At the r2SCAN meta-GGA level, Eu2Pt2In [#15] shows a field gradient Vzz (Pt) of 28.3 ×10²¹ V/m² and a field gradient's asymmetry (Pt) of 0.66.

At the r2SCAN meta-GGA level, Na2IrTeO6 [#146] shows a field gradient Vzz (Ir) of -30.7 ×10²¹ V/m², a field gradient's asymmetry (Ir) of 0.50, a quadrupole coupling size (Ir) of 606 MHz and a highest NQR line (Ir) of 315 MHz.

At the r2SCAN meta-GGA level, GdRuIrSi2 [I-4m2] shows a field gradient Vzz (Ru) of 1.36 ×10²¹ V/m².

According to r2SCAN+U+rVV10, HgMnCl4 [#166] has a field gradient Vzz (Hg) of 0.075 ×10²¹ V/m², a field gradient's asymmetry (Hg) of 0.00, a quadrupole coupling size (Hg) of 0.699 MHz and a highest NQR line (Hg) of 0.350 MHz.

At the r2SCAN meta-GGA level, Ca2PtSi3 [Fmmm] shows a field gradient Vzz (Pt) of 41.3 ×10²¹ V/m² and a field gradient's asymmetry (Pt) of 0.01.

According to r2SCAN+rVV10, MgHgSe2 [Pmn21] has a field gradient Vzz (Hg) of -1.34 ×10²¹ V/m² and a field gradient's asymmetry (Hg) of 0.99.

At the r2SCAN meta-GGA level, FeCoIr2Be2Si2 [P-4m2] shows a field gradient Vzz (Si) of -0.34 ×10²¹ V/m².

According to r2SCAN meta-GGA, Y2RhIrGe2 [Pmc21] has a field gradient Vzz (Ir) of 14.0 ×10²¹ V/m², a field gradient's asymmetry (Ir) of 0.63, a quadrupole coupling size (Ir) of 276 MHz and a highest NQR line (Ir) of 147 MHz.

At the r2SCAN meta-GGA level, Ca2Pd4AuSb3 [#115] shows a field gradient Vzz (Au) of 8.18 ×10²¹ V/m² and a field gradient's asymmetry (Au) of 0.00.

According to r2SCAN meta-GGA, Zr3NiPt2Zn3 [#189] has a field gradient Vzz (Pt) of 30.9 ×10²¹ V/m² and a field gradient's asymmetry (Pt) of 0.00.

According to r2SCAN meta-GGA, Hf2Ir2Al [#71] has a field gradient Vzz (Hf) of -9.97 ×10²¹ V/m², a field gradient's asymmetry (Hf) of 0.55, a quadrupole coupling size (Hf) of 812 MHz, a highest NQR line (Hf) of 168 MHz, a field gradient Vzz (Ir) of 21.8 ×10²¹ V/m² and a field gradient's asymmetry (Ir) of 0.96.

At the r2SCAN meta-GGA level, Ta4AuGaC2 [#187] shows a field gradient Vzz (Au) of -39.0 ×10²¹ V/m², a field gradient's asymmetry (Au) of 0.00, a quadrupole coupling size (Au) of 516 MHz and a highest NQR line (Au) of 258 MHz.

According to r2SCAN meta-GGA, Sr2PtSn [#11] has a field gradient Vzz (Pt) of -43.6 ×10²¹ V/m² and a field gradient's asymmetry (Pt) of 0.16.

According to r2SCAN meta-GGA, PrOs4Sb12 [Im-3] has a field gradient Vzz (Os) of 13.8 ×10²¹ V/m², a field gradient's asymmetry (Os) of 0.00, a quadrupole coupling size (Os) of 288 MHz and a highest NQR line (Os) of 144 MHz.

According to r2SCAN+rVV10, Ag2HgGeSe3S [Cm] has a field gradient Vzz (Hg) of 26.8 ×10²¹ V/m², a field gradient's asymmetry (Hg) of 0.14, a quadrupole coupling size (Hg) of 251 MHz and a highest NQR line (Hg) of 126 MHz.

According to r2SCAN meta-GGA, Sr8Au2Zn [#12] has a field gradient Vzz (Au) of 0.43 ×10²¹ V/m², a field gradient's asymmetry (Au) of 0.06, a quadrupole coupling size (Au) of 5.68 MHz, a highest NQR line (Au) of 2.84 MHz and a field gradient Vzz (Zn) of 3.69 ×10²¹ V/m².

At the r2SCAN meta-GGA level, CrPd6Au [#123] shows a field gradient Vzz (Au) of 2.34 ×10²¹ V/m² and a field gradient's asymmetry (Au) of 0.00.

At the r2SCAN meta-GGA level, Ca3Ni6PtB2 [#166] shows a field gradient Vzz (Pt) of -34.8 ×10²¹ V/m² and a field gradient's asymmetry (Pt) of 0.00.

According to r2SCAN meta-GGA, Ca2Pt2Ge [#43] has a field gradient Vzz (Pt) of 32.0 ×10²¹ V/m² and a field gradient's asymmetry (Pt) of 0.81.

According to r2SCAN+rVV10, Hg2SeO2F2 [#13] has a field gradient Vzz (Hg) of -58.2 ×10²¹ V/m², a field gradient's asymmetry (Hg) of 0.09, a quadrupole coupling size (Hg) of 544 MHz and a highest NQR line (Hg) of 272 MHz.

At the r2SCAN+rVV10 level, RbMgAuS2 [Cmme] shows a field gradient Vzz (Au) of -53.2 ×10²¹ V/m², a field gradient's asymmetry (Au) of 0.52, a quadrupole coupling size (Au) of 704 MHz and a highest NQR line (Au) of 368 MHz.

At the r2SCAN meta-GGA level, Ti2Cu2Au [#127] shows a field gradient Vzz (Au) of 29.7 ×10²¹ V/m², a field gradient's asymmetry (Au) of 0.00, a quadrupole coupling size (Au) of 393 MHz and a highest NQR line (Au) of 196 MHz.

According to r2SCAN meta-GGA, Hf3Pt2AuZn3 [P-62m] has a field gradient Vzz (Au) of 21.2 ×10²¹ V/m², a field gradient's asymmetry (Au) of 0.00, a quadrupole coupling size (Au) of 280 MHz and a highest NQR line (Au) of 140 MHz.

At the r2SCAN meta-GGA level, Hf2RhIr [#59] shows a field gradient Vzz (Ir) of 3.66 ×10²¹ V/m², a field gradient's asymmetry (Ir) of 0.20, a quadrupole coupling size (Ir) of 72.3 MHz and a highest NQR line (Ir) of 36.4 MHz.